Simulation summary

| Compound | Space group | Method | Result |
|---|---|---|---|
| titanium tribromide | Pm-3m, #221 | rev-vdW-DF2 | largest site-resolved magnetic moment 0.84 μ_B; volume magnetization μ_0M 0.09 T; magnitude of the spin polarisation P at the Fermi energy 97 %; energetic preference for ferromagnetism over the lowest-lying alternative ordering 11 meV per magnetic atom |
| VZnMgO4 | P4122, #91 | r2SCAN+U | theoretical minimum direct band gap 1.18 eV |
| C3H2N2Cl4 | Cm, #8 | r2SCAN+D4 | atomic volume 18 Å³/atom |
| Tl2HgGeS4 | Pmn21 | r2SCAN | theoretical density 5.77 g/cm^3; formation energy ΔE_cp relative to the most competing phases 48 meV per atom; crystal binding energy relative to isolated atoms 2.93 eV per atom |
| strontium metaborate | Aea2, #41 | r2SCAN+rVV10 | theoretical density 3.40 g/cm^3; formation energy ΔE_cp relative to the most competing phases 29 meV per atom; crystal binding energy relative to isolated atoms 6.65 eV per atom |
| Ge4Te2SeS | R3m, #160 | PBE | atomic volume 25 Å³/atom |
| Cd5Mg2Te2Se5 | Imm2, #44 | r2SCAN | atomic volume 30 Å³/atom |
| La2Hf3N6 | I4/mmm | r2SCAN | magnetization M 0.0 μ_B/atom |
| Al2Li2SeS3 | Pc, #7 | r2SCAN+rVV10 | atomic volume 20 Å³/atom |
| C3H3N3 | R-3c | r2SCAN+rVV10 | theoretical density 1.52 g/cm^3; crystal binding energy relative to isolated atoms 4.87 eV per atom |
| TiMnAgBr6 | P312, #149 | r2SCAN+U+rVV10 | theoretical minimum direct band gap 1.47 eV |
| MnScZrF9 | P3m1 | PBEsol | theoretical minimum direct band gap 2.49 eV |
| Fe3Ni3O8 | R-3m, #166 | r2SCAN | atomic volume 10 Å³/atom |
| magnesium metaborate | P21/c, #14 | r2SCAN | theoretical density 2.81 g/cm^3; crystal binding energy relative to isolated atoms 6.35 eV per atom |
| CdCs3Cl5 | I4/mcm, #140 | PBE | atomic volume 38 Å³/atom |
| Al2FeLu | Cmcm, #63 | r2SCAN | largest site-resolved magnetic moment 2.29 μ_B; volume magnetization μ_0M 0.35 T; magnitude of the spin polarisation P at the Fermi energy 41 % |